Calculated properties

BaSrZnSeO6 (space group F-43m) | PBEsol+U (remark: doubtful: the cell and its end members may not have kept one structure) | mixing energy relative to Ba$_2$ZnSeO$_6$ and Sr$_2$ZnSeO$_6$ in the Fm-3m structure: 9.951 meV atom⁻¹